Calculated properties

Compound; Case; Functional; Ionization energy [eV]
ordered In0.5Ga0.5As; (110)-oriented slab, film thickness ~8 Å; HSE06; 5.31